Calculated properties

Formula	System	Theory	Remark	∫(ρ↑ − ρ↓) dV over the atom's Voronoi cell [electrons]
ferroelectric orthorhombic HfO<sub>2</sub>	Sr atom occupying a Hf lattice site neighboring a Ta atom occupying a Hf lattice site, charge 0, spin 1/2, about C1 symmetry, nucleus: Ta with 7 O at 1.85 to 2.27 Å, part of the defect, 3.71 Å from the atom with the most spin	DD-PBE0 on HSE06 geometries	this charge is never the stable one; the electron may be partly the host's own	0.000